Computed values

[r2SCAN+rVV10] In2Se3 monolayer (α-In2Se3 type), relaxed from a polar start, fourfold metal below and sixfold above (remark: not checked against measurements; another form is lower than the polar one): vertical distance between the topmost and bottommost atoms = 6.75 angstrom, height of the middle anion above the metals' mean = 0.412 Å, out-of-plane polarization P_2D (positive upward) = -12.06 pC/m, electrostatic potential offset of the upper vacuum from the lower vacuum = -1.363 V